Relaxed structures from a DFT study of these cases:
- tricarbonyl(cycloheptatriene)molybdenum adsorbed on bare Co(0001)
- the reaction Mo(cht)(CO)3 → Mo(cht)(CO)2* + CO* (Mo(cht)(CO)3 = tricarbonyl(cycloheptatriene)molybdenum) on bare Co(0001)
- the reaction Mo(cht)(CO)3 → C10H7MoO3* + H* (by C-H scission; Mo(cht)(CO)3 = tricarbonyl(cycloheptatriene)molybdenum) on bare Co(0001)

They can include metastable forms and reference structures, such as a clean host or a free molecule. Learned potentials proposed many of the starting structures, and made any amorphous part.

A slab (C10Co64H8MoO3, net moment 113.7 μB), relaxed in r2SCAN+rVV10 with the first 32 atoms held:
86
Lattice="9.8533 0 0 -4.9267 8.5332 0 0 0 27.5" pbc="T T F"
Co 0 1.422 6
Co 2.463 1.422 6
Co 4.927 1.422 6
Co 7.39 1.422 6
Co -1.232 3.556 6
Co 1.232 3.556 6
Co 3.695 3.556 6
Co 6.158 3.556 6
Co -2.463 5.689 6
Co 0 5.689 6
Co 2.463 5.689 6
Co 4.927 5.689 6
Co -3.695 7.822 6
Co -1.232 7.822 6
Co 1.232 7.822 6
Co 3.695 7.822 6
Co 1.232 0.711 8.001
Co 3.695 0.711 8.001
Co 6.158 0.711 8.001
Co 8.622 0.711 8.001
Co 0 2.844 8.001
Co 2.463 2.844 8.001
Co 4.927 2.844 8.001
Co 7.39 2.844 8.001
Co -1.232 4.978 8.001
Co 1.232 4.978 8.001
Co 3.695 4.978 8.001
Co 6.158 4.978 8.001
Co -2.463 7.111 8.001
Co 0 7.111 8.001
Co 2.463 7.111 8.001
Co 4.927 7.111 8.001
Co 2.457 1.427 10.041
Co 4.915 1.424 10.034
Co 1.217 3.56 10.037
Co 3.689 3.579 10.042
Co 6.169 3.554 10.037
Co 4.91 5.699 10.041
Co 3.682 7.839 10.036
Co 7.378 1.441 10.058
Co -0.012 1.456 10.067
Co -1.232 3.569 10.13
Co -2.451 5.707 10.063
Co -0.017 5.69 10.104
Co 2.462 5.684 10.067
Co -3.687 7.831 10.05
Co -1.225 7.816 10.104
Co 1.209 7.812 10.061
Co 2.467 2.832 11.938
Co 4.912 2.834 11.933
Co 6.138 4.975 11.91
Co 4.924 7.146 11.936
Co 3.703 0.743 11.974
Co 6.137 0.684 11.951
Co 8.624 0.715 11.956
Co 1.208 0.758 11.962
Co 7.336 2.815 12.041
Co 1.262 4.947 12.003
Co 3.746 4.981 12.035
Co -2.507 7.149 12.033
Co 2.449 7.144 11.964
Co 0.013 2.895 12.154
Co -1.298 5.006 12.17
Co 0.003 7.09 12.155
C -1.206 3.519 13.546
C -1.206 6.542 13.568
C 2.074 5.169 13.66
O 3.243 5.273 14.026
O 7.696 2.913 14.073
O -2.157 7.143 14.096
Mo 0.133 5.03 14.382
H 2.264 3.157 15.588
H 2.062 7.087 15.685
H -0.007 2.401 15.77
H -0.271 7.591 15.861
C 1.532 3.853 15.984
C 1.406 6.303 16.048
C 0.22 3.421 16.065
C 0.056 6.59 16.123
H -1.867 3.731 16.343
C -0.914 4.244 16.335
C -0.991 5.648 16.352
H -1.992 6.059 16.376
H 3.116 5.15 16.575
C 2.036 5.091 16.686
H 1.806 5.052 17.756

A slab (C10Co64H8MoO3, net moment 113.6 μB), relaxed in r2SCAN+rVV10 with the first 32 atoms held:
86
Lattice="9.8533 0 0 -4.9267 8.5332 0 0 0 27.5" pbc="T T F"
Co 0 1.422 6
Co 2.463 1.422 6
Co 4.927 1.422 6
Co 7.39 1.422 6
Co -1.232 3.556 6
Co 1.232 3.556 6
Co 3.695 3.556 6
Co 6.158 3.556 6
Co -2.463 5.689 6
Co 0 5.689 6
Co 2.463 5.689 6
Co 4.927 5.689 6
Co -3.695 7.822 6
Co -1.232 7.822 6
Co 1.232 7.822 6
Co 3.695 7.822 6
Co 1.232 0.711 8.001
Co 3.695 0.711 8.001
Co 6.158 0.711 8.001
Co 8.622 0.711 8.001
Co 0 2.844 8.001
Co 2.463 2.844 8.001
Co 4.927 2.844 8.001
Co 7.39 2.844 8.001
Co -1.232 4.978 8.001
Co 1.232 4.978 8.001
Co 3.695 4.978 8.001
Co 6.158 4.978 8.001
Co -2.463 7.111 8.001
Co 0 7.111 8.001
Co 2.463 7.111 8.001
Co 4.927 7.111 8.001
Co -0.018 1.443 10.031
Co -2.461 5.686 10.046
Co 2.447 5.69 10.041
Co 4.915 5.681 10.038
Co -3.708 7.824 10.036
Co 3.69 7.794 10.004
Co 2.462 1.41 10.063
Co 4.932 1.423 10.129
Co 7.36 1.428 10.078
Co 3.702 3.541 10.06
Co 6.146 3.548 10.074
Co -1.239 3.557 10.096
Co 1.217 3.552 10.06
Co -0.018 5.69 10.061
Co -1.23 7.824 10.056
Co 1.226 7.852 10.089
Co 8.623 0.634 11.904
Co 1.243 4.989 11.949
Co 6.154 5.023 11.937
Co -2.493 7.129 11.947
Co 4.921 7.111 11.95
Co 1.203 0.725 11.978
Co 3.663 0.702 12.043
Co 2.441 2.839 11.958
Co -1.219 5.032 12.044
Co 3.68 4.98 11.958
Co 0.009 7.132 12.029
Co 2.469 7.116 11.976
Co -0.01 2.836 12.089
Co 4.9 2.876 12.072
Co 7.382 2.886 12.082
Co 6.168 0.706 12.341
C -0.055 8.41 13.48
C 6.291 2.182 13.624
C -1.036 3.553 13.661
Mo 8.296 1.618 14.101
O -0.946 4.693 14.113
O 5.362 2.785 14.165
O -0.32 8.338 14.635
H 1.163 0.259 14.68
H 4.319 7.244 14.9
C 0.292 0.617 15.227
H 1.127 2.543 15.273
C 4.133 8.24 15.29
H 2.097 7.697 15.539
C 0.275 1.955 15.599
C 2.802 8.507 15.699
H 6.065 1.2 16.116
C 7.15 1.199 16.111
C 7.797 2.429 16.239
H 7.159 3.3 16.335
C -0.612 2.571 16.653
H -0.373 3.631 16.721
H -0.43 2.125 17.639

A slab (C10Co64H8MoO3, net moment 115.1 μB), relaxed in r2SCAN+rVV10 with the first 32 atoms held:
86
Lattice="9.8533 0 0 -4.9267 8.5332 0 0 0 27.5" pbc="T T F"
Co 0 1.422 6
Co 2.463 1.422 6
Co 4.927 1.422 6
Co 7.39 1.422 6
Co -1.232 3.556 6
Co 1.232 3.556 6
Co 3.695 3.556 6
Co 6.158 3.556 6
Co -2.463 5.689 6
Co 0 5.689 6
Co 2.463 5.689 6
Co 4.927 5.689 6
Co -3.695 7.822 6
Co -1.232 7.822 6
Co 1.232 7.822 6
Co 3.695 7.822 6
Co 1.232 0.711 8.001
Co 3.695 0.711 8.001
Co 6.158 0.711 8.001
Co 8.622 0.711 8.001
Co 0 2.844 8.001
Co 2.463 2.844 8.001
Co 4.927 2.844 8.001
Co 7.39 2.844 8.001
Co -1.232 4.978 8.001
Co 1.232 4.978 8.001
Co 3.695 4.978 8.001
Co 6.158 4.978 8.001
Co -2.463 7.111 8.001
Co 0 7.111 8.001
Co 2.463 7.111 8.001
Co 4.927 7.111 8.001
Co -0.008 1.433 10.048
Co 7.384 1.422 10.046
Co -1.229 3.548 10.048
Co -2.465 5.688 10.041
Co 4.909 5.682 10.047
Co -3.699 7.826 10.04
Co -1.24 7.821 10.033
Co 4.926 1.43 10.062
Co 2.459 1.452 10.077
Co 3.682 3.549 10.102
Co 6.147 3.551 10.054
Co 0.02 5.676 10.078
Co 2.449 5.686 10.102
Co 1.236 7.823 10.063
Co 3.681 7.819 10.053
Co 1.257 3.574 10.161
Co 1.21 0.692 11.945
Co -1.261 4.971 11.945
Co 6.165 4.991 11.942
Co 4.94 7.115 11.942
Co 3.707 0.677 11.952
Co 6.159 0.714 11.968
Co 8.61 0.708 11.955
Co -0.013 2.839 12.012
Co 7.379 2.838 11.954
Co 4.938 2.857 12.041
Co 3.682 4.972 12.024
Co -2.473 7.108 11.975
Co -0.026 7.143 11.953
Co 2.479 7.119 12.042
Co 2.486 2.763 12.198
Co 1.171 5.042 12.198
C 3.752 3.514 13.881
C 2.453 5.768 13.877
H 4.74 3.099 14.147
H 2.59 6.833 14.139
C 1.288 2.755 14.191
C 0.558 4.022 14.187
C 2.706 2.559 14.289
C 1.101 5.347 14.286
H 4.564 5.484 14.267
H 0.679 1.883 14.413
H -0.502 3.934 14.412
C 3.624 4.943 14.435
H 3.023 1.553 14.545
H 0.391 6.126 14.542
H 3.606 4.934 15.561
Mo 1.851 3.924 16.185
C 0.363 3.069 17.064
C 2.981 2.994 17.494
C 1.603 5.38 17.479
O -0.531 2.557 17.589
O 1.432 6.24 18.226
O 3.632 2.423 18.254

A slab (C10Co64H8MoO3, net moment 113.7 μB), relaxed in r2SCAN+rVV10 with the first 32 atoms held:
86
Lattice="9.8533 0 0 -4.9267 8.5332 0 0 0 27.5" pbc="T T F"
Co 0 1.422 6
Co 2.463 1.422 6
Co 4.927 1.422 6
Co 7.39 1.422 6
Co -1.232 3.556 6
Co 1.232 3.556 6
Co 3.695 3.556 6
Co 6.158 3.556 6
Co -2.463 5.689 6
Co 0 5.689 6
Co 2.463 5.689 6
Co 4.927 5.689 6
Co -3.695 7.822 6
Co -1.232 7.822 6
Co 1.232 7.822 6
Co 3.695 7.822 6
Co 1.232 0.711 8.001
Co 3.695 0.711 8.001
Co 6.158 0.711 8.001
Co 8.622 0.711 8.001
Co 0 2.844 8.001
Co 2.463 2.844 8.001
Co 4.927 2.844 8.001
Co 7.39 2.844 8.001
Co -1.232 4.978 8.001
Co 1.232 4.978 8.001
Co 3.695 4.978 8.001
Co 6.158 4.978 8.001
Co -2.463 7.111 8.001
Co 0 7.111 8.001
Co 2.463 7.111 8.001
Co 4.927 7.111 8.001
Co -0.005 1.439 10.043
Co 4.914 1.417 10.042
Co 1.225 3.562 10.036
Co 6.172 3.553 10.049
Co -3.691 7.823 10.047
Co 1.229 7.828 10.02
Co 3.688 7.834 10.036
Co 2.478 1.42 10.061
Co 7.388 1.45 10.069
Co -1.256 3.573 10.113
Co 3.695 3.581 10.051
Co -2.449 5.709 10.055
Co -0.014 5.678 10.077
Co 2.461 5.683 10.097
Co 4.908 5.689 10.054
Co -1.223 7.833 10.112
Co 1.194 0.74 11.943
Co 6.146 0.71 11.941
Co 2.473 2.836 11.93
Co 4.928 2.821 11.941
Co 6.159 4.988 11.925
Co 4.921 7.123 11.946
Co 8.617 0.703 11.956
Co 0.025 2.873 11.971
Co -2.518 7.138 12.036
Co 0.086 7.092 12.022
Co 2.463 7.144 11.962
Co 3.672 0.739 12.109
Co 7.351 2.825 12.104
Co 1.262 4.94 12.07
Co -1.263 5.009 12.13
Co 3.742 4.96 12.079
C -0.951 7.198 13.519
C -1.265 4.067 13.74
C 2.031 5.166 13.709
O -1.774 8.102 13.838
O 7.91 3.133 14.145
O 3.171 5.047 14.133
Mo 0.045 5.593 14.425
H 2.384 7.31 15.559
H 0.219 8.297 15.644
H 1.768 3.41 16.004
C 1.583 6.707 15.973
C 0.322 7.278 16.005
H -0.588 3.185 16.11
H -1.799 7.225 16.218
C -0.169 4.168 16.299
C 1.2 4.293 16.273
C -0.91 6.609 16.275
H -2.173 4.91 16.404
C -1.135 5.222 16.38
H 3.029 5.302 16.651
C 1.965 5.487 16.773
H 1.774 5.649 17.841

A slab (C10Co64H8MoO3, net moment 114.3 μB), relaxed in r2SCAN+rVV10 with the first 32 atoms held:
86
Lattice="9.8533 0 0 -4.9267 8.5332 0 0 0 27.5" pbc="T T F"
Co 0 1.422 6
Co 2.463 1.422 6
Co 4.927 1.422 6
Co 7.39 1.422 6
Co -1.232 3.556 6
Co 1.232 3.556 6
Co 3.695 3.556 6
Co 6.158 3.556 6
Co -2.463 5.689 6
Co 0 5.689 6
Co 2.463 5.689 6
Co 4.927 5.689 6
Co -3.695 7.822 6
Co -1.232 7.822 6
Co 1.232 7.822 6
Co 3.695 7.822 6
Co 1.232 0.711 8.001
Co 3.695 0.711 8.001
Co 6.158 0.711 8.001
Co 8.622 0.711 8.001
Co 0 2.844 8.001
Co 2.463 2.844 8.001
Co 4.927 2.844 8.001
Co 7.39 2.844 8.001
Co -1.232 4.978 8.001
Co 1.232 4.978 8.001
Co 3.695 4.978 8.001
Co 6.158 4.978 8.001
Co -2.463 7.111 8.001
Co 0 7.111 8.001
Co 2.463 7.111 8.001
Co 4.927 7.111 8.001
Co -0.011 1.422 10.03
Co 2.464 1.43 10.047
Co 4.924 1.422 10.046
Co 7.385 1.432 10.048
Co 1.234 3.559 10.046
Co 3.693 3.559 10.045
Co 2.457 5.695 10.045
Co 3.696 7.821 10.047
Co -1.237 3.582 10.07
Co 6.156 3.582 10.075
Co -0.02 5.686 10.087
Co 4.944 5.681 10.073
Co -3.68 7.813 10.068
Co -1.249 7.817 10.088
Co 1.219 7.821 10.055
Co -2.457 5.699 10.189
Co 1.211 0.75 11.942
Co 0.019 2.814 11.941
Co 3.686 0.747 11.986
Co 6.16 0.721 11.968
Co 8.609 0.709 11.969
Co 4.91 2.837 11.96
Co 7.382 2.844 11.96
Co 2.468 2.851 11.971
Co 1.254 4.958 11.981
Co 3.676 4.972 11.958
Co 0.001 7.116 11.983
Co 2.468 7.115 11.966
Co 4.918 7.11 11.956
Co 6.14 4.974 12.128
Co -1.165 4.919 12.151
Co -2.484 7.205 12.15
H 0.279 7.261 13.884
C -1.842 7.545 14.148
C -1.634 4.35 14.19
C -0.563 5.296 14.152
C -3.202 7.108 14.193
C 6.774 4.533 14.255
C 6.069 5.773 14.25
H 3.188 0.066 14.407
H -1.328 3.328 14.4
H 0.396 4.846 14.412
C -0.578 6.775 14.436
H -3.924 7.894 14.403
H 6.203 3.639 14.477
H 5.008 5.739 14.471
H -0.244 6.967 15.469
Mo -2.514 5.678 16.237
C 7.107 4.063 17.259
C 5.839 6.321 17.259
C -1.351 6.329 17.693
O 6.929 3.086 17.852
O 4.913 6.679 17.851
O -0.677 6.704 18.547

A slab (C10Co64H8MoO3, net moment 113.5 μB), relaxed in r2SCAN+rVV10 with the first 32 atoms held:
86
Lattice="9.8533 0 0 -4.9267 8.5332 0 0 0 27.5" pbc="T T F"
Co 0 1.422 6
Co 2.463 1.422 6
Co 4.927 1.422 6
Co 7.39 1.422 6
Co -1.232 3.556 6
Co 1.232 3.556 6
Co 3.695 3.556 6
Co 6.158 3.556 6
Co -2.463 5.689 6
Co 0 5.689 6
Co 2.463 5.689 6
Co 4.927 5.689 6
Co -3.695 7.822 6
Co -1.232 7.822 6
Co 1.232 7.822 6
Co 3.695 7.822 6
Co 1.232 0.711 8.001
Co 3.695 0.711 8.001
Co 6.158 0.711 8.001
Co 8.622 0.711 8.001
Co 0 2.844 8.001
Co 2.463 2.844 8.001
Co 4.927 2.844 8.001
Co 7.39 2.844 8.001
Co -1.232 4.978 8.001
Co 1.232 4.978 8.001
Co 3.695 4.978 8.001
Co 6.158 4.978 8.001
Co -2.463 7.111 8.001
Co 0 7.111 8.001
Co 2.463 7.111 8.001
Co 4.927 7.111 8.001
Co -0.008 1.427 10.031
Co -1.247 3.552 10.038
Co 6.139 3.553 10.041
Co -2.472 5.699 10.045
Co -0.01 5.687 10.036
Co 3.703 7.828 10.045
Co 2.487 1.42 10.082
Co 4.919 1.397 10.109
Co 7.361 1.413 10.071
Co 1.226 3.545 10.062
Co 3.681 3.568 10.064
Co 2.462 5.683 10.052
Co 4.904 5.705 10.082
Co -3.707 7.835 10.096
Co -1.254 7.836 10.067
Co 1.226 7.835 10.054
Co 8.626 0.72 11.949
Co 6.164 4.945 11.937
Co -0.007 7.101 11.94
Co 2.477 7.125 11.937
Co 1.202 0.823 12.022
Co 4.898 2.833 11.956
Co 7.385 2.848 11.959
Co -0.027 2.861 11.968
Co -1.23 4.969 11.958
Co 1.206 4.998 11.95
Co 3.686 5.017 12.041
Co -2.461 7.052 12.024
Co 6.182 0.685 12.102
Co 2.424 2.896 12.07
Co 4.925 7.11 12.073
Co 3.691 0.673 12.179
C -3.287 8.39 13.493
C 3.009 3.532 13.669
O -3.608 7.214 13.825
C 4.497 0.918 13.85
O 5.64 0.789 14.235
O 3.427 4.568 14.153
Mo 2.55 1.517 14.436
H 0.732 3.867 15.233
H -0.347 1.738 15.263
C 0.623 1.821 15.747
C 1.259 3.057 15.728
H -4.33 8.248 15.959
C 1.223 0.587 16.102
H 4.53 3.1 16.208
C 2.578 0.289 16.408
C 3.592 2.577 16.353
H 4.649 0.746 16.482
C 3.663 1.2 16.482
H 2.634 4.46 16.548
H -2.11 7.768 16.485
C 2.378 3.411 16.678
H 2.062 3.27 17.718

A slab (C10Co64H8MoO3, net moment 113.4 μB), relaxed in r2SCAN+rVV10 with the first 32 atoms held:
86
Lattice="9.8533 0 0 -4.9267 8.5332 0 0 0 27.5" pbc="T T F"
Co 0 1.422 6
Co 2.463 1.422 6
Co 4.927 1.422 6
Co 7.39 1.422 6
Co -1.232 3.556 6
Co 1.232 3.556 6
Co 3.695 3.556 6
Co 6.158 3.556 6
Co -2.463 5.689 6
Co 0 5.689 6
Co 2.463 5.689 6
Co 4.927 5.689 6
Co -3.695 7.822 6
Co -1.232 7.822 6
Co 1.232 7.822 6
Co 3.695 7.822 6
Co 1.232 0.711 8.001
Co 3.695 0.711 8.001
Co 6.158 0.711 8.001
Co 8.622 0.711 8.001
Co 0 2.844 8.001
Co 2.463 2.844 8.001
Co 4.927 2.844 8.001
Co 7.39 2.844 8.001
Co -1.232 4.978 8.001
Co 1.232 4.978 8.001
Co 3.695 4.978 8.001
Co 6.158 4.978 8.001
Co -2.463 7.111 8.001
Co 0 7.111 8.001
Co 2.463 7.111 8.001
Co 4.927 7.111 8.001
Co 7.39 1.422 10.044
Co -1.225 3.549 10.046
Co 1.222 3.561 10.05
Co 6.162 3.556 10.037
Co -2.467 5.706 10.019
Co 1.233 7.82 10.036
Co 0.01 1.425 10.072
Co 2.465 1.403 10.088
Co 4.904 1.418 10.067
Co 3.689 3.576 10.068
Co 0.006 5.694 10.06
Co 2.472 5.678 10.088
Co 4.909 5.689 10.072
Co -3.696 7.84 10.072
Co -1.223 7.832 10.098
Co 3.691 7.823 10.053
Co 6.174 0.727 11.944
Co 2.453 2.837 11.948
Co 6.161 4.975 11.946
Co 8.613 0.712 11.975
Co 7.386 2.847 11.963
Co -0.024 2.874 11.991
Co 4.935 2.857 11.953
Co -1.264 4.972 11.966
Co -2.479 7.067 11.972
Co 0.016 7.13 12.04
Co 2.444 7.134 11.96
Co 4.931 7.12 11.968
Co 1.209 0.72 12.114
Co 3.722 0.734 12.115
Co 1.226 4.953 12.054
Co 3.722 4.974 12.11
C 1.137 0.834 13.838
C 1.986 5.349 13.763
C -0.406 7.643 13.809
O 4.159 0.197 14.214
O 3.132 5.199 14.155
Mo -0.021 5.644 14.203
H 7.065 4.422 14.64
O 1.086 0.911 14.993
H -1.07 2.87 15.099
H -2.804 6.729 15.141
C -1.968 4.805 15.244
C -0.903 3.883 15.449
C -1.977 6.155 15.551
H 1.083 3.324 15.912
C 0.39 4.157 15.953
C 0.952 5.41 16.317
C 0.311 6.646 16.324
H 2.033 5.407 16.411
H 0.949 7.515 16.433
C -1.157 6.824 16.624
H -1.392 7.887 16.616
H -1.408 6.439 17.62

A slab (C10Co64H8MoO3, net moment 113.9 μB), relaxed in r2SCAN+rVV10 with the first 32 atoms held:
86
Lattice="9.8533 0 0 -4.9267 8.5332 0 0 0 27.5" pbc="T T F"
Co 0 1.422 6
Co 2.463 1.422 6
Co 4.927 1.422 6
Co 7.39 1.422 6
Co -1.232 3.556 6
Co 1.232 3.556 6
Co 3.695 3.556 6
Co 6.158 3.556 6
Co -2.463 5.689 6
Co 0 5.689 6
Co 2.463 5.689 6
Co 4.927 5.689 6
Co -3.695 7.822 6
Co -1.232 7.822 6
Co 1.232 7.822 6
Co 3.695 7.822 6
Co 1.232 0.711 8.001
Co 3.695 0.711 8.001
Co 6.158 0.711 8.001
Co 8.622 0.711 8.001
Co 0 2.844 8.001
Co 2.463 2.844 8.001
Co 4.927 2.844 8.001
Co 7.39 2.844 8.001
Co -1.232 4.978 8.001
Co 1.232 4.978 8.001
Co 3.695 4.978 8.001
Co 6.158 4.978 8.001
Co -2.463 7.111 8.001
Co 0 7.111 8.001
Co 2.463 7.111 8.001
Co 4.927 7.111 8.001
Co 7.393 1.429 10.04
Co 1.225 3.567 10.038
Co -2.473 5.702 10.044
Co 4.92 5.691 10.046
Co 1.231 7.838 10.035
Co 3.696 7.837 10.043
Co 0.022 1.445 10.068
Co 2.483 1.428 10.077
Co 4.933 1.425 10.097
Co 3.701 3.548 10.062
Co 6.155 3.544 10.067
Co -1.22 3.56 10.067
Co 0.007 5.693 10.06
Co 2.449 5.675 10.063
Co -3.687 7.828 10.072
Co -1.236 7.822 10.08
Co 2.472 7.115 11.938
Co 1.243 0.703 12.034
Co 6.19 0.705 12.043
Co 8.631 0.73 11.978
Co 7.384 2.848 11.994
Co 2.412 2.889 12.008
Co -1.272 5.015 11.951
Co 3.714 4.985 11.977
Co 6.163 4.974 11.963
Co 0.033 7.097 11.972
Co 4.911 7.122 11.959
Co 3.71 0.683 12.132
Co -0.007 2.873 12.097
Co 4.9 2.855 12.088
Co 1.193 5.007 12.068
Co -2.48 7.115 12.095
H 8.588 2.123 13.009
C -2.429 8.453 13.418
C 5.08 0.917 13.491
C 1.429 3.653 13.719
C 1.281 5.091 14.046
Mo 3.23 2.224 14.199
H 3.303 5.832 14.307
H 0.295 5.268 14.485
O 2.396 0.168 14.62
H 0.618 1.793 14.624
C 4.492 3.686 14.587
O 5.053 0.959 14.716
C 1.174 2.713 14.781
C 2.32 5.869 14.814
H 2.053 6.934 14.827
O 5.296 4.392 15.036
C 1.764 2.907 16.054
C 2.459 5.373 16.214
H 1.608 2.084 16.747
C 2.253 4.119 16.68
H 2.807 6.108 16.934
H 2.492 3.976 17.731

A slab (C10Co64H8MoO3, net moment 113.6 μB), relaxed in r2SCAN+rVV10 with the first 32 atoms held:
86
Lattice="9.8533 0 0 -4.9267 8.5332 0 0 0 27.5" pbc="T T F"
Co 0 1.422 6
Co 2.463 1.422 6
Co 4.927 1.422 6
Co 7.39 1.422 6
Co -1.232 3.556 6
Co 1.232 3.556 6
Co 3.695 3.556 6
Co 6.158 3.556 6
Co -2.463 5.689 6
Co 0 5.689 6
Co 2.463 5.689 6
Co 4.927 5.689 6
Co -3.695 7.822 6
Co -1.232 7.822 6
Co 1.232 7.822 6
Co 3.695 7.822 6
Co 1.232 0.711 8.001
Co 3.695 0.711 8.001
Co 6.158 0.711 8.001
Co 8.622 0.711 8.001
Co 0 2.844 8.001
Co 2.463 2.844 8.001
Co 4.927 2.844 8.001
Co 7.39 2.844 8.001
Co -1.232 4.978 8.001
Co 1.232 4.978 8.001
Co 3.695 4.978 8.001
Co 6.158 4.978 8.001
Co -2.463 7.111 8.001
Co 0 7.111 8.001
Co 2.463 7.111 8.001
Co 4.927 7.111 8.001
Co -0.012 1.425 10.037
Co 2.464 1.433 10.046
Co 3.691 3.556 10.046
Co 6.155 3.558 10.045
Co 4.924 5.698 10.037
Co 4.933 1.416 10.054
Co 7.37 1.43 10.07
Co -1.234 3.567 10.064
Co 1.22 3.567 10.06
Co -2.459 5.709 10.084
Co -0.005 5.684 10.075
Co 2.449 5.709 10.084
Co -3.684 7.826 10.062
Co -1.245 7.82 10.066
Co 1.238 7.836 10.086
Co 3.678 7.825 10.063
Co 4.928 7.115 11.949
Co 1.217 0.729 11.952
Co 3.689 0.726 11.953
Co 8.629 0.719 11.961
Co 0 2.847 12.007
Co 2.445 2.846 11.973
Co 4.922 2.849 11.969
Co 7.403 2.857 11.992
Co 3.723 4.949 11.956
Co 6.132 4.951 11.953
Co -0.001 7.12 11.967
Co 6.143 0.735 12.102
Co -1.268 4.959 12.082
Co 1.256 4.966 12.061
Co -2.488 7.137 12.072
Co 2.498 7.111 12.075
C 6.192 0.869 13.826
C 1.57 5.693 13.808
C -1.511 5.809 13.772
Mo -0.016 4.452 14.226
O 2.41 6.478 14.199
O -2.265 6.681 14.164
H 1.373 1.771 14.72
O 6.233 0.963 14.981
H 8.902 1.616 15.089
H 2.78 3.592 15.246
C 0.943 2.578 15.307
C -0.473 2.517 15.456
C 1.765 3.647 15.63
H 7.453 3.29 15.852
C -1.344 3.527 15.928
C -1.028 4.861 16.298
C 0.239 5.439 16.35
H -1.881 5.528 16.364
H 0.271 6.518 16.445
C 1.494 4.676 16.698
H 2.329 5.375 16.719
H 1.424 4.216 17.692

A slab (C10Co64H8MoO3, net moment 113 μB), relaxed in r2SCAN+rVV10 with the first 32 atoms held:
86
Lattice="9.8533 0 0 -4.9267 8.5332 0 0 0 27.5" pbc="T T F"
Co 0 1.422 6
Co 2.463 1.422 6
Co 4.927 1.422 6
Co 7.39 1.422 6
Co -1.232 3.556 6
Co 1.232 3.556 6
Co 3.695 3.556 6
Co 6.158 3.556 6
Co -2.463 5.689 6
Co 0 5.689 6
Co 2.463 5.689 6
Co 4.927 5.689 6
Co -3.695 7.822 6
Co -1.232 7.822 6
Co 1.232 7.822 6
Co 3.695 7.822 6
Co 1.232 0.711 8.001
Co 3.695 0.711 8.001
Co 6.158 0.711 8.001
Co 8.622 0.711 8.001
Co 0 2.844 8.001
Co 2.463 2.844 8.001
Co 4.927 2.844 8.001
Co 7.39 2.844 8.001
Co -1.232 4.978 8.001
Co 1.232 4.978 8.001
Co 3.695 4.978 8.001
Co 6.158 4.978 8.001
Co -2.463 7.111 8.001
Co 0 7.111 8.001
Co 2.463 7.111 8.001
Co 4.927 7.111 8.001
Co 2.442 1.432 10.018
Co 4.928 1.421 10.023
Co 3.686 3.569 10.029
Co 6.16 3.56 10.015
Co 2.438 5.684 10.046
Co 4.929 5.694 10.022
Co -3.701 7.836 10.036
Co -1.219 7.801 10.036
Co 3.69 7.825 10.049
Co -0.005 1.443 10.109
Co 7.375 1.413 10.065
Co -1.212 3.575 10.12
Co 1.196 3.572 10.081
Co -2.436 5.666 10.066
Co -0.01 5.7 10.13
Co 1.211 7.822 10.087
Co 3.683 0.715 11.908
Co 6.154 4.998 11.914
Co -2.48 7.096 11.919
Co 1.28 0.677 12.048
Co 8.595 0.682 12.002
Co 4.956 2.849 11.957
Co 7.341 2.828 11.959
Co 2.456 2.858 12.001
Co 1.229 4.977 12.024
Co 3.706 5.014 12.005
Co 2.466 7.103 11.953
Co 4.922 7.108 11.956
Co 6.124 0.689 12.111
Co -0.022 2.73 12.188
Co -1.191 4.98 12.207
Co -0.014 7.173 12.164
C 3.752 3.636 13.259
C 4.704 0.41 13.404
H 7.213 2.858 13.829
C -1.567 3.191 13.852
H 8.651 1.129 14.118
C -0.671 2.096 14.098
Mo 2.509 1.681 14.188
C -1.412 4.59 14.19
H 2.011 5.034 14.221
C -0.167 5.264 14.22
C -3.385 8.527 14.344
O 3.934 3.347 14.457
H -2.313 5.126 14.48
H -0.265 6.311 14.509
O 4.375 0.621 14.592
O -3.9 7.548 14.743
C 1.139 4.702 14.805
C 0.429 2.144 15.062
C 1.295 3.248 15.222
H 1.252 5.275 15.736
H 0.312 1.464 15.904
H 1.867 3.194 16.155
